1. BaZn2Si2O7 [Cmcm]: r2SCAN static dielectric constant 8.9